{"formula": "Rh₃Ni intermetallic", "sg": "P6₃/mmc", "xc": "PBEsol", "calculated band gap [eV]": 0.0}